Calculated properties

crystal & case & theory & remark & adsorption energy before reaction (negative if bound) [eV] & reaction energy (from the separated reactants to the product) [eV] \\
\hline
(2×1)-reconstructed diamond(100) surface, each dimer carbon bonded to a single F & etch step (*C)2(*CF)CF + HF(g) → (*C)2CF2 + *CHF (HF breaking the C-C dimer bond), 1.01 nm² surface cell & HSE06-D3(BJ)//r2SCAN+rVV10 & not checked against measurements & -0.07 & 5.72 \\